DFT results

| formula | system | method | remark | result |
|---|---|---|---|---|
| SiCl3I adsorbed on Si-terminated C54-TiSi2(111) precovered with 8.8 Si per nm² | 1.36 nm² cell | rev-vdW-DF2 | - | longest intra-adsorbate Cl-Si bond length 2.05 angstrom; r(Si–I) within the adsorbate 2.44 angstrom |
| SiCl4 adsorbed on Ru/Si-terminated CsCl-type RuSi(110) | - | rev-vdW-DF2 | - | longest intra-adsorbate Cl-Si bond length 2.05 angstrom |
| SiBr2Cl2 on Si-terminated tetragonal WSi2(112) | - | rev-vdW-DF2 | - | longest intra-adsorbate Cl-Si bond length 2.05 angstrom; r(Si–Br) within the adsorbate 2.21 angstrom |
| SiH2Cl2 adsorbed on Si-terminated CoSi2(111) precovered with 6.3 CH2CHCH2 per nm² | 1.12 nm² cell | rev-vdW-DF2 | the surface itself rearranges; the search may have missed a lower arrangement of the layer | longest intra-adsorbate Cl-Si bond length 2.07 angstrom; r(Si–H) within the adsorbate 1.48 angstrom |
| SiCl4 adsorbed on Co(0001) | - | rev-vdW-DF2 | - | longest intra-adsorbate Cl-Si bond length 2.04 angstrom |